c-boron nitride, carbon–vacancy defect pair (C_N–V_N), charge +1, spin 1/2, about Cs symmetry, nucleus: B with 1 C at 1.49 Å and 2 N at 1.50 Å, 2.94 Å from the atom with the most spin by DFT-HSE06 (remark: in a test radical the isotropic part was over 25% off the all-electron value) => isotropic ¹¹B hyperfine coupling a 4.65 MHz, axial ¹¹B hyperfine coupling b (A∥ = a + 2b) 4.84 MHz